Crystal  Symmetry  Functional  Volume [Å³ per atom]
ScAlN2  P4/mmm  PBEsol  9.9
NiCuAl2  P-6m2  rSCAN  12.7